Simulation summary

Compound & Space group & Theory & V/N [Å3/atom] \\
\hline
MoNi2P3 & P-6m2 & r2SCAN & 13.0 \\